[MS-PBEl] CaCu4In (space group F-43m) (remark: doubtful: it includes the strain energy of another functional's geometry): ΔHf = -0.16 eV atom⁻¹
[DFT-r2SCAN] ZrVC (space group C2/m): ΔHf = -0.61 eV atom⁻¹
[DFT (LDA)] SrPdO3 (space group P6322): ΔHf = -1.78 eV atom⁻¹
[r2SCAN+D3(BJ)] CuH4WNS4 (space group I-4): ΔHf = -0.54 eV atom⁻¹
[DFT-HSE06] TaMoPd2 (space group Cmmm) (remark: doubtful: it includes the strain energy of another functional's geometry): ΔHf = -0.19 eV atom⁻¹
[MACE-MPA-0 (machine-learned potential)] Pb2TiHfO6 (space group P4mm): ΔHf = -2.58 eV atom⁻¹
[MACE-MPA-0 (machine-learned potential)] Rb4HI3 (space group Cmmm): ΔHf = -1.24 eV atom⁻¹
[DFT-r2SCAN] CsRbAuBr (space group F-43m): ΔHf = -1.19 eV atom⁻¹
[MACE-MPA-0 (machine-learned potential)] ZnTl2SnSb4 (space group I-42m): ΔHf = 0.05 eV atom⁻¹
[DFT-HSE06] Cd5S3Se2 (space group R3m) (remark: doubtful: it includes the strain energy of another functional's geometry): ΔHf = -0.77 eV atom⁻¹
[PET-OMAD-S (machine-learned potential)] TiMo3 (space group Immm): ΔHf = -0.15 eV atom⁻¹
[optB88-vdW] Ba2GeTe5 (space group Cm) (remark: doubtful: it includes the strain energy of another functional's geometry): ΔHf = -0.90 eV atom⁻¹
[rVV10] NaSnBr3 (space group Cmc21): ΔHf = -1.34 eV atom⁻¹
[r2SCAN+D3(BJ)-ATM] CuGeSbTe (space group R3m): ΔHf = -0.02 eV atom⁻¹
[r2SCAN+D3(BJ)] Cu2HgGeS3Te (space group Cm): ΔHf = -0.33 eV atom⁻¹
[DFT-HSE06] Hf2MoPd (space group P4/mmm): ΔHf = -0.49 eV atom⁻¹
[MACE-MPA-0 (machine-learned potential)] Ge4O2SBr2 (space group C2/m): ΔHf = -0.83 eV atom⁻¹
[PET-OMAD-S (machine-learned potential)] CsTlCu2Br4 (space group I222): ΔHf = -0.83 eV atom⁻¹
[DFT-r2SCAN] Au2Ga2TeSe3 (space group C2): ΔHf = -0.35 eV atom⁻¹
[vdW-DF-cx] BaSrMn2Sn2Sb2 (space group Amm2) (remark: doubtful: it includes the strain energy of another functional's geometry): ΔHf = -0.32 eV atom⁻¹
[DFT (LDA)] ZnAl4As4S (space group R3m): ΔHf = -0.58 eV atom⁻¹
[r2SCAN+rVV10] SrMgScPt2 (space group I-4m2) (remark: doubtful: it includes the strain energy of another functional's geometry): ΔHf = -0.96 eV atom⁻¹
[WC] Mg4SSe2Te (space group P-4m2) (remark: doubtful: it includes the strain energy of another functional's geometry): ΔHf = -1.17 eV atom⁻¹
[DFT (LDA)] K2Pt3Se4 (space group Fmmm) (remark: doubtful: it relaxed to a cell whose proportions differ from the given one's by over 8%): ΔHf = -0.63 eV atom⁻¹